Relaxed structures from a DFT study of an ordered monolayer of the phosphonic acid C8H19O3P (R-PO(OH)2 → RPO3H* + H*, R = octyl, H* on a surface anion) on bare rutile GeO2(110)

They can include metastable forms, forms that only their symmetry keeps from distorting, and reference structures, such as a clean host or a free molecule. Many lattices were held, and may come from another functional. Learned potentials proposed many of the starting structures, and made any amorphous part.

A slab (24 C, 32 Ge, 57 H, 73 O and 3 P atoms), relaxed in rev-vdW-DF2 with the first 48 atoms held:
189
Lattice="-9.6114 8.4022 0 -4.6508 -3.3609 0 0 0 48" pbc="T T F"
O -6.474 -0.84 1
O -4.149 0.84 1
O -10.117 4.201 1
O -7.792 5.882 1
Ge -5.311 0 2.066
Ge -2.986 1.681 2.066
Ge -11.28 3.361 2.066
Ge -8.954 5.041 2.066
O -4.167 -1.585 2.162
O -1.841 0.096 2.162
O -6.456 1.584 2.163
O -10.135 1.776 2.162
O -4.131 3.264 2.163
O -7.81 3.457 2.162
O -12.424 4.944 2.163
O -10.099 6.625 2.163
Ge -2.327 -1.681 2.459
Ge -0.002 0 2.459
Ge -8.296 1.68 2.459
Ge -5.97 3.361 2.459
O -6.474 -0.841 3.44
O -4.149 0.84 3.44
O -10.117 4.2 3.44
O -7.792 5.881 3.44
O -2.328 -1.681 4.256
O -0.002 0 4.256
O -8.296 1.68 4.256
O -5.971 3.361 4.256
Ge -6.475 -0.841 5.282
Ge -4.149 0.84 5.282
Ge -10.118 4.201 5.282
Ge -7.792 5.881 5.282
O -4.598 -0.989 5.391
O -2.272 0.692 5.391
O -6.026 0.988 5.39
O -10.566 2.372 5.391
O -3.701 2.668 5.39
O -8.241 4.053 5.391
O -11.995 4.349 5.39
O -9.669 6.029 5.39
Ge -3.49 -2.521 5.512
Ge -1.165 -0.841 5.512
Ge -7.133 2.52 5.512
Ge -4.808 4.201 5.512
O -2.328 -1.681 6.677
O -0.002 -0.001 6.677
O -8.296 1.68 6.677
O -5.971 3.36 6.677
O -6.464 -0.855 7.309
O -4.137 0.817 7.305
O -10.114 4.196 7.301
O -7.793 5.887 7.299
Ge -5.312 -0.003 8.542
Ge -2.988 1.677 8.532
Ge -11.273 3.355 8.522
Ge -8.95 5.036 8.514
O -4.189 -1.558 8.606
O -1.862 0.123 8.601
O -6.42 1.541 8.553
Ge -8.291 1.673 8.612
O -10.171 1.814 8.577
O -4.104 3.217 8.552
Ge -5.964 3.352 8.65
O -7.833 3.501 8.579
O -12.391 4.902 8.577
O -10.07 6.581 8.566
Ge -11.935 6.717 8.617
Ge -9.609 8.393 8.618
O -6.48 -0.856 9.786
O -4.138 0.833 9.776
O -10.123 4.23 9.776
O -7.819 5.909 9.767
O -8.278 1.652 10.464
O -11.902 6.675 10.547
O -9.591 8.344 10.538
O -5.944 3.326 10.553
O -10.557 2.361 11.587
O -4.574 -1.028 11.65
Ge -6.468 -0.86 11.746
O -2.27 0.659 11.745
Ge -4.143 0.815 11.728
O -6.005 0.964 11.661
O -8.217 4.064 11.695
Ge -10.074 4.161 11.699
Ge -13.105 5.86 11.737
Ge -7.767 5.866 11.67
Ge -10.77 7.539 11.75
Ge -9.399 0.835 11.764
Ge -7.152 2.461 11.755
O -3.686 2.621 11.764
O -11.983 4.335 11.783
O -9.643 6.002 11.841
O -8.298 1.681 12.94
O -2.366 -1.678 13.037
O -0.04 -0.002 12.978
O -5.992 3.376 13.037
H -6.535 4.086 13.477
O -6.342 -0.805 13.632
O -4.251 0.757 13.627
O -10.08 4.038 13.627
O -7.456 5.737 13.673
H -11.64 6.139 13.762
H -9.72 8.201 13.98
P -5.275 -0.044 14.477
P -11.193 3.368 14.45
H -6.764 1.745 14.845
O -12.024 4.563 15.046
H -13.017 4.368 15.314
O -4.519 -1.053 15.364
H -9.897 1.601 15.357
O -9.817 7.535 15.411
C -6.176 1.113 15.53
C -10.452 2.448 15.801
H -4.337 2.208 15.92
H -3.201 -1.1 16.036
H -6.903 0.512 16.109
H -8.636 3.581 16.108
H -5.35 -1.809 16.215
H -6.642 5.391 16.39
C -5.263 1.933 16.461
O -2.412 -1.334 16.674
P -1.05 -0.586 16.662
H -5.768 2.887 16.702
C -9.529 3.289 16.692
O -1.302 0.943 16.849
H -10.042 4.227 16.973
H -4.526 0.199 17.523
H -8.674 1.555 17.67
C -4.911 1.205 17.762
H -12.452 4.454 17.827
H -2.992 2.155 17.963
C -9.118 2.528 17.955
H -9.677 6.114 17.994
C -9.867 7.19 18.15
H -7.19 3.457 18.266
H -5.835 1.043 18.353
H -10.026 2.289 18.545
C -3.863 1.932 18.603
C -13.244 4.557 18.591
H -3.834 -2.761 18.672
C -8.127 3.292 18.833
H -10.634 7.263 18.943
H -4.257 2.905 18.954
H -8.53 4.299 19.058
H -3.148 0.081 19.449
H -5.989 -1.583 19.753
C -3.388 1.106 19.8
H -10.689 4.656 19.811
H -7.865 6.303 19.84
H -7.498 1.535 19.926
C -12.756 4.019 19.938
C -7.799 2.577 20.146
H -5.787 3.342 20.298
H -4.212 0.987 20.531
C -2.159 1.695 20.492
C -11.544 4.751 20.507
H -11.768 5.834 20.573
H -8.935 7.438 20.668
H -7.028 -0.63 20.819
H -8.714 2.505 20.766
C -6.685 3.261 20.939
H -6.98 4.302 21.177
H -1.505 -0.166 21.376
H -4.244 -1.857 21.59
C -1.682 0.879 21.695
H -10.901 3.154 21.814
H -9.092 4.922 21.82
C -11.143 4.233 21.888
H -6.089 1.476 21.999
C -6.308 2.535 22.231
C -5.061 -1.916 22.329
H -4.215 3.148 22.272
H -2.489 0.831 22.45
C -9.959 4.973 22.507
H -12.014 4.302 22.567
H -10.208 6.049 22.602
H -5.23 -0.895 22.712
H -7.177 2.523 22.915
C -5.102 3.165 22.928
H -4.712 -2.535 23.171
H -5.298 4.219 23.189
H -9.308 3.351 23.777
H -7.479 5.105 23.832
H -4.844 2.635 23.858
C -9.552 4.426 23.875
C -8.364 5.169 24.486
H -10.418 4.478 24.56
H -8.595 6.238 24.624
H -8.086 4.757 25.468

A slab (24 C, 32 Ge, 57 H, 73 O and 3 P atoms), relaxed in rev-vdW-DF2 with the first 48 atoms held:
189
Lattice="4.6508 3.3609 0 -7.286 10.0826 0 0 0 48" pbc="T T F"
O 0.502 4.201 1
O 2.828 5.882 1
O -3.141 9.242 1
O -0.815 10.923 1
Ge -0.66 3.361 2.066
Ge 1.665 5.041 2.066
Ge -4.303 8.402 2.066
Ge -1.978 10.083 2.066
O 0.484 1.776 2.162
O 2.809 3.457 2.162
O -1.805 4.944 2.163
O 0.52 6.625 2.163
O -3.159 6.818 2.162
O -0.833 8.498 2.162
O -5.448 9.986 2.163
O -3.123 11.666 2.163
Ge 2.324 1.68 2.459
Ge 4.649 3.361 2.459
Ge -1.319 6.722 2.459
Ge 1.006 8.402 2.459
O 0.502 4.2 3.44
O 2.827 5.881 3.44
O -3.141 9.242 3.44
O -0.816 10.922 3.44
O 2.323 1.68 4.256
O 4.649 3.361 4.256
O -1.32 6.722 4.256
O 1.006 8.402 4.256
Ge 0.502 4.2 5.282
Ge 2.827 5.881 5.282
Ge -3.141 9.242 5.282
Ge -0.816 10.922 5.282
O 0.053 2.372 5.391
O 2.378 4.053 5.391
O -1.375 4.349 5.39
O 0.95 6.029 5.39
O -3.59 7.413 5.391
O -1.264 9.094 5.391
O -5.018 9.39 5.39
O -2.693 11.07 5.39
Ge 1.161 0.84 5.512
Ge 3.486 2.52 5.512
Ge -2.482 5.881 5.512
Ge -0.157 7.562 5.512
O 2.323 1.68 6.677
O 4.649 3.36 6.677
O -1.32 6.721 6.677
O 1.006 8.402 6.677
O 0.511 4.198 7.298
O 2.829 5.877 7.3
O -3.13 9.229 7.315
O -0.806 10.901 7.309
Ge -0.65 3.359 8.51
Ge 1.669 5.034 8.524
Ge -4.305 8.395 8.533
O -5.417 9.938 8.545
Ge -1.976 10.077 8.546
O 0.457 1.814 8.577
O 2.788 3.496 8.592
O -1.775 4.898 8.558
O 0.554 6.581 8.575
Ge -1.316 6.71 8.623
O -3.182 6.846 8.599
Ge 1.012 8.396 8.626
O -0.856 8.525 8.611
Ge -7.276 10.075 8.635
O -3.087 11.623 8.562
Ge -4.956 11.753 8.61
O -1.817 2.545 9.761
O 0.479 4.221 9.776
O -5.463 7.567 9.789
O -3.153 9.228 9.792
O -3.608 4.999 10.545
O -1.304 6.653 10.532
O -7.231 10.059 10.539
O -4.933 11.709 10.476
O 2.396 4.033 11.568
O -1.246 9.06 11.633
O 0.093 2.376 11.703
Ge -1.774 2.479 11.651
Ge 0.535 4.189 11.723
O 0.994 6.02 11.747
Ge -0.169 7.533 11.736
Ge -3.124 9.194 11.735
Ge -0.815 10.893 11.75
O -2.682 11.044 11.704
Ge -3.797 12.575 11.708
Ge -2.475 5.843 11.776
O -3.599 7.369 11.767
O -4.994 9.345 11.807
Ge -6.046 10.921 11.782
O -1.354 4.296 11.853
O 0.001 0.04 13.012
O 2.367 1.717 12.953
O -1.314 6.67 12.969
O 0.943 8.383 13.03
H -0.52 0.77 13.462
O 2.989 5.495 13.603
O -2.944 9.16 13.644
O 0.697 4.281 13.68
O -0.971 10.827 13.669
H 1.174 7.723 13.77
H -1.568 6.704 14.039
H -4.005 11.46 14.156
P -2.195 10.262 14.441
P 1.723 5.192 14.473
H -0.515 4.27 14.81
O 1.055 6.499 14.905
O -3.259 11.349 14.862
O -2.013 6.569 15.302
H 2.656 3.23 15.375
O -0.923 4.249 15.733
C 2.236 4.137 15.844
H -0.939 8.788 15.811
C -1.576 9.665 16.007
H 1.288 7.407 16.093
H -4.502 7.579 16.24
H 1.298 3.823 16.333
P -1.771 5.458 16.293
H -0.482 1.608 16.395
H -2.455 9.315 16.576
O -3.094 4.757 16.797
H -6.012 8.339 16.779
C -0.798 10.748 16.775
C 3.211 4.703 16.879
H 2.811 5.639 17.308
H -0.068 6.59 17.452
H -3.447 12.828 17.566
C -0.972 6.057 17.783
C 3.457 3.689 18.001
H -1.639 6.823 18.215
H -0.077 9.291 18.189
C -0.513 10.306 18.212
H -0.097 4.146 18.347
H -3.325 8.075 18.316
H 2.489 3.437 18.479
H 0.759 1.046 18.602
C -0.609 4.998 18.831
H -1.465 10.227 18.772
C -4.203 7.871 18.96
C -0.225 0.838 19.069
H -4.677 8.857 19.135
H -1.53 4.59 19.288
H 1.239 5.941 19.436
H -0.59 1.809 19.459
C 0.301 5.59 19.911
H -2.315 12.336 19.854
H -3.292 6.275 20.095
C -2.674 13.311 20.237
H -0.176 6.492 20.341
C -3.73 7.276 20.287
H -1.817 8.283 20.391
H 1.068 3.687 20.602
H 3.627 3.026 20.704
H -5.375 10.681 20.838
H -4.606 7.094 20.939
C 0.634 4.61 21.034
C -2.709 8.134 21.032
H -3.127 9.146 21.203
C -6.359 10.469 21.303
H -0.302 4.299 21.541
H 2.553 5.459 21.56
H 0.56 1.358 21.687
C 1.605 5.187 22.066
H -5.781 8.542 22.093
H -1.912 6.498 22.199
C -2.276 7.53 22.369
H 1.193 6.132 22.47
H -0.284 8.418 22.452
C -6.166 9.505 22.476
H 2.284 3.273 22.814
H -2.5 12.642 22.926
H -3.16 7.433 23.027
C -1.192 8.345 23.075
H -4.228 10.275 23.124
C 1.903 4.23 23.22
H -1.537 9.373 23.277
C -5.222 10.05 23.548
H -0.801 1.671 23.706
H 0.956 3.985 23.741
H -0.904 7.892 24.036
H -5.614 10.983 23.984
C 2.908 4.784 24.231
H -5.08 9.331 24.37
H 2.525 5.739 24.637
H 3.603 2.863 25.001
C 3.194 3.815 25.378
H 2.274 3.581 25.937
H 3.922 4.232 26.091

A slab (24 C, 32 Ge, 57 H, 73 O and 3 P atoms), relaxed in rev-vdW-DF2 with the first 48 atoms held:
189
Lattice="9.3017 6.7217 0 -3.643 5.0413 0 0 0 48" pbc="T T F"
O 0.502 4.201 1
O 2.828 5.882 1
O 5.153 7.562 1
O 7.479 9.242 1
Ge -0.661 3.361 2.066
Ge 1.665 5.041 2.066
Ge 3.99 6.722 2.066
Ge 6.316 8.402 2.066
O 0.484 1.776 2.162
O 2.809 3.457 2.162
O -1.805 4.944 2.163
O 5.135 5.137 2.162
O 0.52 6.625 2.163
O 7.46 6.818 2.162
O 2.846 8.305 2.163
O 5.171 9.986 2.163
Ge 2.324 1.68 2.459
Ge 4.649 3.361 2.459
Ge 6.975 5.041 2.459
Ge 9.3 6.722 2.459
O 0.502 4.2 3.44
O 2.827 5.881 3.44
O 5.153 7.561 3.44
O 7.478 9.242 3.44
O 2.323 1.68 4.256
O 4.649 3.361 4.256
O 6.974 5.041 4.256
O 9.299 6.722 4.256
Ge 0.501 4.2 5.282
Ge 2.827 5.881 5.282
Ge 5.152 7.561 5.282
Ge 7.478 9.242 5.282
O 0.053 2.372 5.391
O 2.378 4.053 5.391
O -1.375 4.349 5.39
O 4.704 5.733 5.391
O 0.95 6.029 5.39
O 7.029 7.413 5.391
O 3.276 7.71 5.39
O 5.601 9.39 5.39
Ge 1.161 0.84 5.512
Ge 3.486 2.52 5.512
Ge 5.811 4.201 5.512
Ge 8.137 5.881 5.512
O 2.323 1.68 6.677
O 4.649 3.36 6.677
O 6.974 5.041 6.677
O 9.3 6.721 6.677
O 0.496 4.2 7.306
O 2.822 5.881 7.298
O 5.16 7.569 7.302
O 7.474 9.242 7.314
Ge -0.664 3.359 8.533
Ge 1.658 5.038 8.525
Ge 3.992 6.725 8.509
Ge 6.318 8.404 8.544
Ge 0.002 0.002 8.614
Ge 2.322 1.683 8.629
O 0.454 1.814 8.572
Ge 4.648 3.361 8.624
O 2.776 3.497 8.57
O -1.777 4.907 8.58
Ge 6.966 5.038 8.628
O 5.104 5.179 8.56
O 0.543 6.582 8.579
O 7.436 6.856 8.595
O 2.875 8.267 8.565
O 5.197 9.95 8.6
O -1.81 2.528 9.796
O 0.492 4.183 9.784
O 2.831 5.887 9.759
O 5.15 7.552 9.771
O 0.02 0.017 10.529
O 2.306 1.695 10.533
O 4.644 3.368 10.501
O 6.93 5.031 10.536
O 0.929 6.022 11.643
O 5.588 9.4 11.637
O 2.375 4.066 11.679
Ge 0.511 4.206 11.722
O 4.686 5.755 11.742
Ge 2.813 5.912 11.669
Ge 8.122 5.87 11.677
O 7.034 7.414 11.686
Ge 5.138 7.572 11.708
O 3.276 7.729 11.711
Ge 7.458 9.256 11.749
Ge 1.168 0.858 11.756
O 0.032 2.389 11.828
Ge 3.505 2.534 11.763
Ge 5.749 4.183 11.803
O -1.366 4.346 11.812
O 2.302 1.687 12.969
O 4.614 3.349 12.991
O 3.37 10.059 13.005
O 5.645 11.694 12.986
O 2.712 5.964 13.564
O 5.236 7.623 13.606
O 0.733 4.298 13.731
H 8.789 7.074 13.739
O 7.309 9.191 13.669
H 6.775 5.609 13.775
H -1.471 6.503 14.018
H 3.745 3.698 14.222
P 1.968 4.954 14.447
P 6.417 8.176 14.465
H 0.173 3.256 14.941
O 3.01 3.872 14.937
O 7.307 6.997 14.931
O -1.862 6.058 15.259
H 5.184 9.948 15.334
H 0.414 6.224 15.664
H 3.247 6.958 15.716
C 5.574 9.035 15.817
O 0.127 2.92 15.889
C 1.4 5.802 15.917
H 4.694 8.409 16.042
H 8.317 7.168 16.076
P 0.878 1.595 16.32
C 2.391 6.884 16.407
H 1.883 7.864 16.353
H 1.218 5.031 16.684
O -0.244 0.601 16.785
H -1.957 3.032 16.847
C 6.337 9.388 17.101
H 4.839 5.79 17.436
H 2.609 2.644 17.506
H 3.56 4.582 17.588
H 5.819 10.245 17.56
H 6.826 7.344 17.701
C 1.758 2.015 17.827
C 2.89 6.646 17.831
H -0.779 5.196 17.998
C 3.927 5.535 18.011
C 6.429 8.273 18.144
H 3.332 7.585 18.21
H 1.094 2.654 18.437
H 2.024 6.436 18.489
H 5.416 8.033 18.516
C -1.393 5.854 18.641
H -1.062 2.431 18.915
H -2.256 5.248 18.968
H 6.379 4.949 19.286
C 7.316 8.695 19.318
H 1.721 8.546 19.372
C 4.27 5.368 19.495
H 0.216 6.999 19.519
H 8.199 6.761 19.659
C 5.496 4.514 19.797
H 0.677 4.542 19.931
C -0.576 6.303 19.854
H 4.433 6.372 19.931
H 6.811 9.496 19.893
H 3.39 4.95 20.024
C 7.706 7.555 20.255
H 2.421 1.85 20.535
C 0.064 5.151 20.628
H 6.797 7.098 20.688
H 0.194 1.83 20.948
H -0.722 4.475 21.012
H 4.302 9.238 21.132
H 3.436 7.691 21.247
C 5.779 4.4 21.297
C -0.66 1.274 21.382
H 1.731 6.298 21.377
C 3.45 8.729 21.613
H 6.051 11.161 21.555
H 5.79 5.413 21.742
H 4.939 3.868 21.783
C 0.946 5.632 21.78
H 2.181 3.857 21.88
H -1.185 1.995 22.04
C 9.179 6.837 22.223
H 0.343 6.255 22.468
C 1.601 4.501 22.571
H 8.332 6.283 22.668
H 3.646 8.695 22.697
H -1.952 6.159 22.906
H 0.816 3.851 23.004
H 3.309 5.64 23.244
C -2.808 5.606 23.326
C 2.523 5 23.685
H 3.782 3.223 23.825
H -2.409 4.749 23.893
H 0.331 1.234 24.042
H 1.945 5.65 24.368
C 3.169 3.865 24.479
H 2.406 3.224 24.95
H 3.824 4.248 25.277

A slab (16 C, 24 Ge, 38 H, 54 O and 2 P atoms), relaxed in rev-vdW-DF2 with the first 36 atoms held:
134
Lattice="6.9763 5.0413 0 -3.643 5.0413 0 0 0 48" pbc="T T F"
O 0.502 4.201 1
O 2.828 5.882 1
O 5.153 7.562 1
Ge -0.66 3.361 2.066
Ge 1.665 5.041 2.066
Ge 3.99 6.722 2.066
O 0.484 1.776 2.162
O 2.809 3.457 2.162
O -1.805 4.944 2.163
O 5.135 5.137 2.162
O 0.52 6.625 2.163
O 2.846 8.305 2.163
Ge 2.324 1.68 2.459
Ge 4.649 3.361 2.459
Ge 6.975 5.041 2.459
O 0.502 4.2 3.44
O 2.827 5.881 3.44
O 5.153 7.561 3.44
O 2.323 1.68 4.256
O 4.649 3.361 4.256
O 6.974 5.041 4.256
Ge 0.502 4.2 5.282
Ge 2.827 5.881 5.282
Ge 5.152 7.561 5.282
O 0.053 2.372 5.391
O 2.378 4.053 5.391
O -1.375 4.349 5.39
O 4.704 5.733 5.391
O 0.95 6.029 5.39
O 3.276 7.71 5.39
Ge 1.161 0.84 5.512
Ge 3.486 2.52 5.512
Ge 5.811 4.201 5.512
O 2.323 1.68 6.677
O 4.649 3.36 6.677
O 6.974 5.041 6.677
O 0.51 4.189 7.308
O 2.836 5.87 7.304
O 5.16 7.55 7.305
Ge -0.655 3.356 8.527
O -1.771 4.897 8.549
Ge 1.666 5.033 8.531
Ge 3.994 6.716 8.525
O 0.46 1.81 8.587
O 2.782 3.488 8.589
Ge -3.633 5.036 8.626
O 5.114 5.17 8.606
O 0.552 6.576 8.554
Ge -1.314 6.709 8.627
O 2.879 8.263 8.572
Ge 1.008 8.39 8.616
O -1.822 2.538 9.776
O 0.491 4.203 9.794
O 2.815 5.889 9.772
O -3.577 5.015 10.533
O -1.289 6.66 10.514
O 1.02 8.341 10.51
O 4.727 5.709 11.596
O 0.063 2.338 11.734
O 2.406 4.027 11.666
Ge 0.539 4.158 11.736
Ge 2.855 5.834 11.701
Ge 5.178 7.517 11.699
O 3.296 7.682 11.728
Ge 2.18 9.229 11.673
O -1.347 4.291 11.849
Ge -2.424 5.867 11.814
O 0.99 5.987 11.79
Ge -0.156 7.513 11.763
O 4.648 3.414 12.955
O 6.918 5.054 12.988
O -1.291 6.73 12.988
O 3.009 5.795 13.635
O 0.682 4.06 13.658
O 5.074 7.334 13.697
H 1.573 8.121 13.752
H 3.395 9.456 13.775
H -0.532 6.539 14.231
P 3.724 6.921 14.427
H -1.477 3.431 14.618
O 2.856 8.166 14.622
P 0.215 4.695 14.96
O 0.145 6.257 14.992
O -1.248 4.195 15.272
H 4.506 4.253 15.741
H 0.997 2.034 15.867
H 2.33 4.213 15.868
H 5.962 5.214 15.965
C 4.124 6.365 16.091
C 1.306 4.151 16.272
C 4.926 5.09 16.324
H 3.136 6.298 16.58
H 4.617 7.237 16.559
C 0.992 2.72 16.735
H 1.222 4.863 17.112
H -0.029 2.69 17.158
H 3.001 2.195 17.321
H -2.072 5.17 17.511
H 1.592 7.659 17.539
C 1.995 2.23 17.779
C 4.917 4.733 17.813
H 3.069 8.566 17.886
H 3.867 4.655 18.156
C 2.002 8.478 18.161
C -2.003 5.896 18.344
H 5.355 5.569 18.393
H 2.052 2.965 18.607
H 0.635 0.896 18.806
H 0.014 5.375 18.915
H -1.453 3.299 19.104
C -0.993 5.397 19.376
H 2.135 5.977 19.423
C 1.87 8.115 19.641
H 3.627 6.853 19.776
C -1.314 4.014 19.941
H 0.797 8.058 19.906
C 2.552 6.805 20.031
H -0.924 6.125 20.209
H 0.722 3.421 20.327
H 2.286 8.937 20.257
H -2.284 4.05 20.474
H -0.746 1.37 20.696
C -0.233 3.483 20.882
H 2.644 4.305 21.324
C -0.565 2.12 21.485
C 2.395 6.464 21.514
H -0.065 4.216 21.693
H 4.144 5.173 21.709
H 1.318 6.428 21.763
C 3.061 5.145 21.904
H 0.254 1.746 22.12
H -1.473 2.172 22.106
H 2.817 7.288 22.119
H 2.916 4.917 22.972

A slab (16 C, 24 Ge, 38 H, 54 O and 2 P atoms), relaxed in rev-vdW-DF2 with the first 36 atoms held:
134
Lattice="-8.2938 1.6804 0 1.3176 -6.7217 0 0 0 48" pbc="T T F"
O -0.506 -4.201 1
O -6.474 -0.84 1
O -4.149 0.84 1
Ge -1.668 -5.041 2.066
Ge 0.657 -3.361 2.066
Ge -5.311 0 2.066
O -5.138 -5.138 2.163
O -2.813 -3.458 2.163
O -6.492 -3.265 2.162
O -0.488 -1.777 2.163
O -4.167 -1.585 2.162
O -1.841 0.096 2.162
Ge -4.652 -3.361 2.459
Ge -2.327 -1.681 2.459
Ge -0.002 0 2.459
O -0.506 -4.202 3.44
O -6.474 -0.841 3.44
O -4.149 0.84 3.44
O -4.653 -3.361 4.256
O -2.328 -1.681 4.256
O -0.002 0 4.256
Ge -0.506 -4.202 5.282
Ge -6.475 -0.841 5.282
Ge -4.149 0.84 5.282
O -0.955 -6.03 5.391
O -2.383 -4.053 5.39
O -6.923 -2.669 5.391
O -0.058 -2.373 5.39
O -4.598 -0.989 5.391
O -6.026 0.988 5.39
Ge -5.816 -4.201 5.512
Ge -3.49 -2.521 5.512
Ge -1.165 -0.841 5.512
O -4.653 -3.361 6.677
O -2.328 -1.681 6.677
O -0.002 -0.001 6.677
O -0.497 -4.219 7.305
O -6.461 -0.857 7.306
O -4.134 0.82 7.311
O -5.099 -5.186 8.54
Ge -1.662 -5.052 8.533
Ge 0.661 -3.371 8.528
O -0.453 -1.83 8.54
Ge -5.305 -0.007 8.531
O -2.782 -3.507 8.563
Ge -4.648 -3.377 8.63
O -6.513 -3.233 8.595
Ge -2.315 -1.696 8.617
O -4.188 -1.558 8.617
O -1.864 0.122 8.6
Ge -8.284 1.665 8.616
O -2.84 -5.865 9.793
O -0.523 -4.191 9.78
O -6.482 -0.824 9.778
O -4.611 -3.463 10.545
O -2.27 -1.739 10.524
O -8.235 1.608 10.487
O -6.895 -2.725 11.604
O -4.573 -1.04 11.626
O -0.926 -6.042 11.665
Ge -0.46 -4.239 11.72
Ge -3.468 -2.56 11.704
O -0.033 -2.413 11.736
Ge -6.436 -0.904 11.707
Ge -1.109 -0.847 11.738
Ge -4.116 0.788 11.729
Ge -5.82 -4.28 11.796
O -5.975 0.926 11.846
O -2.346 -4.092 11.865
O -4.663 -3.316 12.998
O -2.358 -1.664 12.997
O -0.015 -0.024 12.969
H -2.885 -0.941 13.466
O -6.422 -1.129 13.607
O -3.892 0.46 13.639
O -0.33 -4.131 13.705
H -4.206 -3.719 13.79
H 0.027 -1.016 14.179
H -1.881 -3.892 14.372
P -7.674 -1.431 14.451
O -0.173 -1.805 14.805
O -2.752 -4.039 14.852
P -3.068 -5.623 14.997
O -5.817 0.986 15.356
H -7.124 -4.199 15.598
H -2.236 0.376 15.766
H -5.586 -3.409 15.911
H -3.857 -1.648 15.897
C -7.302 -2.08 16.077
C -6.637 -3.447 16.241
C -3.242 0.421 16.219
H 0.003 -3.75 16.578
H -6.713 -1.275 16.553
C -3.676 -0.956 16.74
H -1.879 -5.576 17.053
H -1.712 -1.769 17.094
H -4.639 -0.846 17.271
H -7.897 0.711 17.386
H -3.427 -3.572 17.588
H -5.035 -5.244 17.701
C -6.712 -3.881 17.712
C -2.631 -1.564 17.674
H 0.516 -5.572 18.02
C -7.41 1.478 18.015
H -6.228 -3.108 18.34
C -3.106 -2.845 18.359
H -2.35 -0.819 18.445
H -1.13 -3.674 18.632
H -4.005 -2.627 18.969
H -2.785 -5.498 19.186
C -2.03 -3.469 19.246
H -7.383 -1.054 19.198
H -5.824 -0.268 19.475
C -7.513 1.087 19.49
H -0.282 -0.61 19.801
C -6.883 -0.272 19.8
C -2.459 -4.758 19.945
H -1.708 -2.732 20.006
H -5.71 -4.858 20.112
H -0.45 -5.507 20.169
H -3.349 -4.562 20.574
H -3.325 -0.717 20.679
C -1.346 -5.365 20.8
H -6.8 -2.813 21.007
H -5.241 -2.011 21.299
C -6.952 -0.655 21.279
C -3.045 0.026 21.445
H -1.055 -4.641 21.582
H 0.283 -2.347 21.6
C -6.308 -2.009 21.577
H -6.462 0.134 21.881
H -2.213 -0.395 22.031
H -3.908 0.143 22.122
H -6.375 -2.268 22.646

A slab (16 C, 24 Ge, 38 H, 54 O and 2 P atoms), relaxed in rev-vdW-DF2 with the first 36 atoms held:
134
Lattice="6.9763 5.0413 0 -3.643 5.0413 0 0 0 48" pbc="T T F"
O 0.502 4.201 1
O 2.828 5.882 1
O 5.153 7.562 1
Ge -0.66 3.361 2.066
Ge 1.665 5.041 2.066
Ge 3.99 6.722 2.066
O 0.484 1.776 2.162
O 2.809 3.457 2.162
O -1.805 4.944 2.163
O 5.135 5.137 2.162
O 0.52 6.625 2.163
O 2.846 8.305 2.163
Ge 2.324 1.68 2.459
Ge 4.649 3.361 2.459
Ge 6.975 5.041 2.459
O 0.502 4.2 3.44
O 2.827 5.881 3.44
O 5.153 7.561 3.44
O 2.323 1.68 4.256
O 4.649 3.361 4.256
O 6.974 5.041 4.256
Ge 0.502 4.2 5.282
Ge 2.827 5.881 5.282
Ge 5.152 7.561 5.282
O 0.053 2.372 5.391
O 2.378 4.053 5.391
O -1.375 4.349 5.39
O 4.704 5.733 5.391
O 0.95 6.029 5.39
O 3.276 7.71 5.39
Ge 1.161 0.84 5.512
Ge 3.486 2.52 5.512
Ge 5.811 4.201 5.512
O 2.323 1.68 6.677
O 4.649 3.36 6.677
O 6.974 5.041 6.677
O 0.509 4.19 7.308
O 2.835 5.871 7.303
O 5.159 7.55 7.305
Ge -0.655 3.357 8.528
O -1.772 4.898 8.549
Ge 1.665 5.034 8.531
Ge 3.993 6.717 8.524
O 0.459 1.811 8.586
O 2.782 3.489 8.587
Ge -3.633 5.037 8.627
O 5.114 5.171 8.605
O 0.551 6.577 8.553
Ge -1.315 6.711 8.629
O 2.879 8.264 8.572
Ge 1.008 8.391 8.618
O -1.822 2.539 9.777
O 0.489 4.203 9.795
O 2.816 5.889 9.77
O -3.578 5.018 10.534
O -1.292 6.661 10.514
O 1.019 8.343 10.51
O 4.725 5.711 11.595
O 0.062 2.341 11.736
O 2.405 4.03 11.664
Ge 0.538 4.16 11.739
Ge 2.853 5.837 11.699
Ge 5.176 7.518 11.699
O 3.294 7.684 11.725
Ge 2.179 9.231 11.673
Ge -2.427 5.868 11.816
O 0.987 5.99 11.786
Ge -0.158 7.516 11.762
O -1.349 4.293 11.851
O 4.646 3.416 12.954
O 6.916 5.055 12.987
O -1.293 6.735 12.987
O 3.004 5.8 13.63
O 0.684 4.069 13.658
O 5.074 7.331 13.693
H 1.566 8.12 13.75
H 3.392 9.457 13.775
H -0.537 6.554 14.225
P 3.722 6.922 14.424
H -1.495 3.451 14.595
O 2.862 8.172 14.62
P 0.198 4.708 14.952
O 0.144 6.27 14.987
O -1.277 4.23 15.234
H 4.463 4.245 15.713
H 0.948 2.037 15.831
H 2.293 4.21 15.902
H 5.931 5.175 15.983
C 4.11 6.357 16.086
C 1.259 4.144 16.279
C 4.886 5.066 16.318
H 3.118 6.307 16.57
H 4.616 7.219 16.56
C 0.928 2.707 16.711
H -0.101 2.676 17.112
H 1.155 4.844 17.128
H 2.92 2.161 17.332
H -2.171 5.141 17.454
H 1.506 7.614 17.502
C 1.905 2.193 17.768
C 4.836 4.685 17.801
H 2.98 8.508 17.895
H 3.777 4.609 18.116
C 1.906 8.421 18.145
C -2.113 5.852 18.3
H 5.264 5.51 18.404
H 1.947 2.913 18.61
H 0.517 0.851 18.744
H -0.11 5.309 18.901
H -1.572 3.233 19.035
C -1.125 5.33 19.343
H 2.015 5.903 19.382
C 1.742 8.038 19.617
H 3.499 6.779 19.769
C -1.464 3.941 19.882
H 0.663 7.975 19.857
C 2.42 6.725 20.005
H -1.069 6.045 20.188
H 0.56 3.354 20.335
H 2.142 8.853 20.252
H -2.452 3.972 20.382
H -0.902 1.291 20.641
C -0.413 3.408 20.856
H 2.486 4.211 21.273
C -0.759 2.039 21.44
C 2.239 6.368 21.481
H -0.278 4.136 21.677
H 3.982 5.071 21.687
H 1.158 6.331 21.713
C 2.896 5.044 21.867
H 5.284 7.124 22.024
H 0.037 1.669 22.106
H 2.652 7.185 22.103
H 2.736 4.805 22.93
